Computed values

Ta<sub>2</sub>O<sub>5</sub> (space group Pmmn), -1% uniaxial strain parallel to [100] by DFT (PBEsol) => d<sub>max</sub> from Ta to its first coordination shell 2.205 angstrom, strain averaged over the two transverse directions 0.304 %
Y<sub>3</sub>TaO<sub>7</sub> (space group Cmcm), -3% (010) biaxial strain by r2SCAN meta-GGA => d<sub>max</sub> from Ta to its first coordination shell 1.966 angstrom, ε<sub>zz</sub> (z normal to the (010) plane) 2.142 %
Cr<sub>2</sub>TaMoC<sub>4</sub> (space group Pmm2), +1.5% uniaxial strain parallel to [010] by r2SCAN meta-GGA => d<sub>max</sub> from Ta to its first coordination shell 2.252 angstrom, strain averaged over the two transverse directions -0.325 %
monoclinic Ba<sub>2</sub>BiTaO<sub>6</sub>, -4.5% uniaxial strain parallel to [010] by HSE06 hybrid DFT => d<sub>max</sub> from Ta to its first coordination shell 2.007 angstrom, strain averaged over the two transverse directions 1.343 %
Ta<sub>3</sub>SBr<sub>7</sub> (space group Cm), -3% uniaxial strain parallel to [010] by r2SCAN+D3(BJ) => d<sub>max</sub> from Ta to its first coordination shell 2.844 angstrom, strain averaged over the two transverse directions 0.702 %
TaAs<sub>2</sub> (space group C2/m), -1.5% uniaxial strain parallel to [010] by r2SCAN meta-GGA => d<sub>max</sub> from Ta to its first coordination shell 3.371 angstrom, strain averaged over the two transverse directions 0.294 %
TaVIr10 (space group Imm2) by r2SCAN meta-GGA => d<sub>max</sub> from Ta to its first coordination shell 2.777 angstrom
TaPtSe<sub>3</sub>Te (space group Cm), -1% (100) biaxial strain by r2SCAN+D3(BJ) => d<sub>max</sub> from Ta to its first coordination shell 3.043 angstrom, ε<sub>zz</sub> (z normal to the (100) plane) 1.010 %
TaRhCoPt (space group Pmmm) by DFT (PBEsol) => d<sub>max</sub> from Ta to its first coordination shell 2.717 angstrom
Ta<sub>2</sub>W<sub>5</sub> (space group C2/m), +3% (001) biaxial strain by r2SCAN meta-GGA => d<sub>max</sub> from Ta to its first coordination shell 3.285 angstrom, ε<sub>zz</sub> (z normal to the (001) plane) -2.347 %
Ta<sub>2</sub>CoIrGe<sub>2</sub> (space group Pmc2<sub>1</sub>), +1.2% (100) biaxial strain by r2SCAN meta-GGA => d<sub>max</sub> from Ta to its first coordination shell 3.424 angstrom, ε<sub>zz</sub> (z normal to the (100) plane) -1.322 %
Ta<sub>5</sub>Mn (space group Cmmm) by r2SCAN meta-GGA => d<sub>max</sub> from Ta to its first coordination shell 3.263 angstrom
TaNb<sub>2</sub>Co<sub>2</sub>Al<sub>7</sub> (space group Cm), +0.75% uniaxial strain parallel to [010] by r2SCAN meta-GGA => d<sub>max</sub> from Ta to its first coordination shell 2.890 angstrom, strain averaged over the two transverse directions -0.135 %
Ta<sub>2</sub>PdS<sub>6</sub> (space group C2/m), +0.75% (001) biaxial strain by r2SCAN+D3(BJ) => d<sub>max</sub> from Ta to its first coordination shell 2.599 angstrom, ε<sub>zz</sub> (z normal to the (001) plane) -0.186 %
Ta<sub>9</sub>Ir (space group C2/m), -2% uniaxial strain parallel to [010] by r2SCAN meta-GGA => d<sub>max</sub> from Ta to its first coordination shell 3.329 angstrom, strain averaged over the two transverse directions 0.761 %
TaMo2S3Se3 (space group Cm), +0.5% biaxial strain in the (001) plane by r2SCAN+D3(BJ) => d<sub>max</sub> from Ta to its first coordination shell 2.575 angstrom, ε<sub>zz</sub> (z normal to the (001) plane) -0.152 %